Simulation summary

[HSE06+D3(BJ)] Pt3NbS8 (P-3m1, no. 164), +2.4% biaxial strain in the (0001) plane: calculated electronic band gap = 0.00 eV
[HSE] rubidium cadmium fluoride (RbCdF3) (P4/mmm, no. 123), on the lattice of RbCoF3: calculated electronic band gap = 5.34 eV
[HSE] ZrZnCu2Se4 (I-42m, no. 121): calculated electronic band gap = 1.81 eV
[r2SCAN50] InBi2S4I (C2/m, no. 12), +3% biaxial strain in the (001) plane: calculated electronic band gap = 4.19 eV